DFT results

Ni3Au2CuSn6 (P-3m1), (10-10) surface plane, film thickness 3.5 Å by LDA (remark: doubtful: it includes the strain energy of another functional's geometry) -> surface energy 1.21 J/m2
Ba2NiCu (R3m), (11-20) surface plane, film thickness 8.6 Å by HISS -> computed band gap 0.00 eV
TaPt2S3Se3 (P3m1), neutral v_{Pt} defect (site 2 of 2), 36-atom host supercell by HSEsol -> density of states within about 0.4 eV of the Fermi level 0.188 states/eV per atom
MgRh2, (10-10) film, about 13 Å thick by HSE12s -> work function 3.91 eV